Calculated properties

Calculations on layered LiCoO2 (space group R-3m) with DFT-r2SCAN yield a mass per unit volume of 5.12 g/cm^3 and a cohesive energy of 4.75 eV atom⁻¹. When it is measured, the density is 5.1 g/cm³.

Calculations on NaSi2N3 (space group Cmc2_1) with r²SCAN+rVV10 yield a mass per unit volume of 3.20 g/cm^3, an energy relative to competing phases of -137 meV per atom and a cohesive energy of 5.47 eV atom⁻¹.